Computed values

Nb (Im-3m), interstitial H, in the lowest form on its migration path by PBEsol (remark: this method missed its lab check) => isotropic principal value of the elastic dipole (positive if it expands the crystal) 3.6 eV
fcc Ag, Zr_Ag-Va_Ag complex, at the energy minimum of the migration path by r2SCAN (remark: a rival form or path lies close; the same calculation in PBEsol missed its lab check) => isotropic principal value of the elastic dipole (positive if it expands the crystal) -0.3 eV